Computed values

formula & symmetry & case & method & remark & ω_max(Γ) [cm⁻¹] \\
\hline
NbCoSi & F-43m, #216 & in the unit cell of MoCoSi & SevenNet-l3i5 (machine-learned potential) & without LO-TO splitting & 321 \\
CaTa2O6 & P4/mmm & - & MACE-MPA-0 (machine-learned potential) & without LO-TO splitting & 928 \\
Ag3In2 & P-3m1, #164 & - & PET-OMat-S (machine-learned potential) & without LO-TO splitting & 167 \\
In5BAs6 & Pm, #6 & - & PET-OMAD-S (machine-learned potential) & without LO-TO splitting & 560 \\